Simulation summary

When a surface Ag atom (bonded to 9 Ag, and to O of the adsorbate; level with the adsorbate-free surface's top heavy atom) beside the adsorbed product of the step MoO2Cl2 → MoO2Cl* + Cl* on pristine silver (111) substrate (adsorbed at an areal density of 0.87/nm²) is calculated with r2SCAN ΔSCF on r2SCAN+rVV10 geometries (remark: its lab check passed, but had no case like this; the product may have lower forms), the Ag 3d5/2 core-level binding energy (CLBE, Fermi-level reference, aligned to one measured peak) is 368.18 eV, the ΔEB(Ag 3d5/2) relative to the substrate line is -0.14 eV, the Ag 3d5/2 BE shift from the substrate line (initial-state part only) is -0.16 eV and the ΔBE_final(Ag 3d5/2) vs. substrate peak is 0.02 eV.